crystal, symmetry, case, theory, remark, result
AuAg₉InSn, "P4mm, no. 99", -2% uniaxial strain along [001], DFT (PBE), -, N(E) within ~0.4 eV of E_F 0.292 states/eV per atom; E_strained − E_unstrained 0.879 meV/atom; uniaxial tensile stress (negative in compression) -0.766 GPa
NbWS4, Cm, +1% biaxial strain in the (100) plane, r2SCAN+D3(BJ), -, calculated band gap E_g 0.00 eV
Cu₂OSe, "P6̄m2, no. 187", at 6 GPa, DFT (PBE), -, N(E) within ~0.4 eV of E_F 0.493 states/eV per atom; spin polarization near E_F -14.95 %; maximum local spin moment 0.167 Bohr magnetons
Sn2Ge3Si3, P3m1, -, DFT (PBE), without LO-TO splitting, highest Γ-point phonon frequency 403 cm-1